* clean Si(001)-2×1, band of the scissor of SiH2 bonded to C and Ge (one mode per cell) at the reacting site after the step SiH3CH3(g) → SiH2CH3* + H* (at neighbouring atoms of two dimers in one row (bare Si and bare Ge)), 2.4 nm² cell: rev-vdW-DF2 (remark: the product may have lower forms) ν̃_harm 904 1/cm
* alpha-quartz SiO2 [P3221], F on O's site next to F on O's site, charge 0, C1 symmetry, local vibrational mode: the only one, mainly a stretch of Si-F, in a phonon gap: RPBE at r2SCAN's lattice (remark: its lab check passed, but had no case like this; the structure may be metastable in r2SCAN) ν_harm 914 1/cm